Computed values

| Crystal | Symmetry | Functional | Remark | Maximum zone-center phonon frequency (no LO-TO splitting) [cm-1] |
|---|---|---|---|---|
| Cr4Ga | I4/m, #87 | HSE06 | without LO-TO splitting | 358 |